DFT results

1. BiSbS3 (space group R3m, rhombohedral), 2D form, 2 layers: HSE06 hybrid DFT (remark: doubtful) ionization energy 6.11 eV
2. Ta5VN6 (space group P-6, hexagonal): SCAN E_form -1.28 eV/atom
3. BAl2As2Sb (space group Imm2), (100) surface, 3.9 Å film: GGA-PBEsol ionization energy 5.41 eV
4. high-pressure rhombohedral KO3Cl: GGA-PBEsol (remark: doubtful: two programs disagree under PBEsol) harmonic mean of the directional hole effective masses 2.457 m_0